First-principles data

crystal; symmetry; system; method; result
Hf2CoNiSi2; R3m; Ge substituting for Si (next to 3 Co and 1 Ni), 1 in 8; r2SCAN; "lattice constant a 4.083 Å; lattice constant c 19.95 Å; mean distance from the doped site to its 4 nearest neighbours 2.531 Å; change in volume per atom 0.499 %"
fergusonite GdNbO4; -; In(Nb), 1 in 4; PBEsol; "lattice constant a 7.178 Å; lattice constant b 11.00 Å; lattice constant c 5.186 Å; mean distance from the doped site to its 4 nearest neighbours 2.077 Å; change in volume per atom 1.318 %"
Al9CuNi2Pt3; P3m1, No. 156; Ga(Pt) (site 1 of 3), 1 in 9; r2SCAN; "lattice constant a 4.153 Å; lattice constant c 15.07 Å; mean distance from the doped site to its 11 nearest neighbours 2.681 Å; change in volume per atom 0.362 %"
La2Se3; R-3c, No. 167; -; HSE06; "lattice constant a 7.620 Å; lattice constant c 19.94 Å"
Na2HgSe2; I4/mmm; Pb substituting for Na, 1 in 10; r2SCAN; "lattice constant a 4.255 Å; mean distance from the doped site to its 5 nearest neighbours 3.110 Å; change in volume per atom 0.757 %"
CoFe4NiPd2; P4/mmm, No. 123; -; r2SCAN; "lattice constant a 5.290 Å; lattice constant c 3.596 Å"
O8P2W; P-1, No. 2; S(O) (site 4 of 6), 1 in 32; r2SCAN+rVV10; "lattice constant a 5.138 Å; lattice constant b 6.986 Å; lattice constant c 8.415 Å; mean distance from the doped site to its 2 nearest neighbours 2.031 Å; change in volume per atom 7.082 %"
In7P6Sb; P1, No. 1; -; r2SCAN; "lattice constant a 4.241 Å; lattice constant b 7.341 Å; lattice constant c 12.72 Å"
Rb2KYF6; P21/c; -; HSE06; "lattice constant a 6.525 Å; lattice constant b 6.699 Å; lattice constant c 11.31 Å"
Co2In4La3; P3, No. 143; -; PBEsol; "lattice constant a 7.855 Å; lattice constant c 3.880 Å"
Cl6KMnSb; P312, No. 149; -; r2SCAN; "lattice constant a 6.761 Å; lattice constant c 6.768 Å"
As2Ga4NP; I-42m, No. 121; -; r2SCAN; "lattice constant a 5.332 Å; lattice constant c 10.55 Å"